Formula	System	Theory	Remark	⁹¹Zr anisotropic hyperfine coupling constant b (A∥ = a + 2b) [MHz]
monoclinic ZrO₂	Se substituting for O, charge -1, spin 1/2, on the O site with 3 Zr at a mean 2.09 Å, about C1 symmetry, nucleus: Zr with 7 O at 2.04 to 2.34 Å and 1 Se at 3.42 Å, 4.03 Å from the atom with the most spin	r2SCAN on HSE06 geometries	hardly checked against measurements for such a metal; the orbital term is left out, and may be large; the isotropic part lacks core polarization; in a test radical the isotropic part was over 25% off the all-electron value	0.98